- Ti2C [Fd-3m]: DFT (r2SCAN) a-axis length 8.628 Å, volumetric mass density 4.457 g cm⁻³, average nearest-neighbor distance ⟨dNN⟩ 2.105 Å, mean Ti–neighbor distance (3 nearest neighbors) 2.105 Å [measured: a = 8.6 Å (ordered carbon vacancies, 33 at.% C)]